thallium-doped 4H-SiC (P6_3mc) with [Tl_C] = 7.6×10²⁰ cm⁻³ (1.56% of that sublattice), periodic array of neutral dopants, site beside 4 Si (hexagonal), at the undoped r2SCAN lattice, site symmetry 3m, no spin-orbit coupling; HSE06 on r²SCAN geometries (remark: not checked against measurements; another form is close in energy, and other methods may prefer it); energy of the lowest majority-spin VBM-derived level relative to the undoped VBM -0.123 eV; spectral weight, lowest split VBM level (majority spin) 86 %; change in energy with doping of the next-to-lowest level split from the top of the valence band, for majority spin 1.613 eV; majority-spin spectral weight of the second-lowest level of the split valence band edge 9 %
InP (F-43m) with F on 3.12% of the P sites (6.1×10²⁰ cm⁻³), periodic array of neutral dopants, at the undoped r2SCAN+rVV10 lattice, site symmetry mm2, no spin-orbit coupling; HSE06 on r²SCAN geometries (remark: not checked against measurements; another form is close in energy, and other methods may prefer it); doping-induced shift of the lowest VBM-derived level -0.102 eV; VBM spectral weight (lowest split component) 58 %; ΔE on doping of the 2nd-lowest split VBM level 0.013 eV; spectral weight (SW) of the second lowest of the levels split from the top of the valence band 30 %
heavily doped AlP (F-43m) with 3.12% substitution of Al by Mg ([Mg] = 7.6×10²⁰ cm⁻³), periodic array of neutral dopants, at the undoped r2SCAN lattice, no spin-orbit coupling; r2SCAN meta-GGA (remark: not checked against measurements); doping-induced shift of the lowest VBM-derived level -0.404 eV; VBM spectral weight (lowest split component) 9 %; ΔE on doping of the 2nd-lowest split VBM level 0.086 eV; spectral weight (SW) of the second lowest of the levels split from the top of the valence band 90 %
Si (Fd-3m) with Zn on 1.56% of the Si sites (7.7×10²⁰ cm⁻³), periodic array of neutral dopants, at the undoped r2SCAN lattice, no spin-orbit coupling; TASK on r²SCAN geometries (remark: not checked against measurements); doping-induced shift of the lowest VBM-derived level -0.598 eV; VBM spectral weight (lowest split component) 21 %; ΔE on doping of the 2nd-lowest split VBM level 0.335 eV; spectral weight (SW) of the second lowest of the levels split from the top of the valence band 77 %
cubic BN (F-43m) with Mg/(Mg+B) = 1.56% (1.3×10²¹ cm⁻³), periodic array of neutral dopants, at the undoped r2SCAN lattice, no spin-orbit coupling; HSE06 on r²SCAN geometries (remark: not checked against measurements; its carriers are neither clearly free nor bound; the valence band edge is ill-defined); ΔE_VBM (doped − undoped, lowest sublevel, minority spin) -0.282 eV; minority-spin spectral weight of the lowest level of the split valence band edge 50 %; doping-induced shift of the second-lowest level of the split valence band edge (minority spin) 0.449 eV; minority-spin spectral weight carried by the second-lowest level arising from the splitting of the valence band maximum (VBM) 48 %
bismuth-doped 4H-SiC (P6_3mc) with [Bi_C] = 7.6×10²⁰ cm⁻³ (1.56% of that sublattice), periodic array of neutral dopants, site beside 4 Si (hexagonal), at the undoped r2SCAN lattice, site symmetry 3m, no spin-orbit coupling; TASK on r²SCAN geometries (remark: not checked against measurements; another form is close in energy, and other methods may prefer it; the valence band edge is ill-defined); doping-induced shift of the lowest VBM-derived level -0.176 eV; VBM spectral weight (lowest split component) 68 %; ΔE on doping of the 2nd-lowest split VBM level 0.587 eV; spectral weight (SW) of the second lowest of the levels split from the top of the valence band 27 %
BAs (F-43m) with Zn on 3.12% of the B sites (1.1×10²¹ cm⁻³), periodic array of neutral dopants, at the undoped r2SCAN lattice, no spin-orbit coupling; r2SCAN meta-GGA (remark: not checked against measurements); doping-induced shift of the lowest VBM-derived level -1.027 eV; VBM spectral weight (lowest split component) 12 %; ΔE on doping of the 2nd-lowest split VBM level 0.241 eV; spectral weight (SW) of the second lowest of the levels split from the top of the valence band 85 %
HfS2 (P-3m1) with P on 5.56% of the S sites (1.7×10²¹ cm⁻³), bulk layered crystal, periodic array of neutral dopants, at the undoped r2SCAN+rVV10 lattice, no spin-orbit coupling; LAK on r²SCAN+rVV10 geometries (remark: not checked against measurements; the valence band edge is ill-defined); ΔE_VBM (doped − undoped, lowest sublevel, minority spin) -0.259 eV; minority-spin spectral weight of the lowest level of the split valence band edge 35 %; doping-induced shift of the second-lowest level of the split valence band edge (minority spin) -0.090 eV; minority-spin spectral weight carried by the second-lowest level arising from the splitting of the valence band maximum (VBM) 12 %; third-lowest split VBM level, shift on doping, minority spin 0.565 eV; spectral weight, third-lowest split VBM level, minority spin 50 %